Computed values

r²SCAN+rVV10 gives Fe on the Mo site in 2H-molybdenum(IV) selenide in P6$_{3}$/mmc a QTAIM charge of the Fe atom with the defect in the +1 charge state of 0.68 e, a QTAIM charge of the Fe atom with the defect in the 0 charge state of 0.71 e, a QTAIM charge of the Fe atom with the defect in the -1 charge state of 0.83 e and a QTAIM charge of the Fe atom with the defect in the -2 charge state of 0.88 e.
r2SCAN gives a Fe interstitial in ferroelectric lithium metatantalate (remark: the guest may have taken a host atom's site) a QTAIM charge of the Fe atom with the defect in the +5 charge state of 1.98 e, a QTAIM charge of the Fe atom with the defect in the +3 charge state of 1.87 e, a QTAIM charge of the Fe atom with the defect in the +2 charge state of 1.49 e and a QTAIM charge of the Fe atom with the defect in the +1 charge state of 1.20 e.